Computed values

tetragonal CoNiPt in I4mm, (110) surface plane, thickness t = 7.4 Å by EAM (force field) => surface energy γ 2.4 J/m^2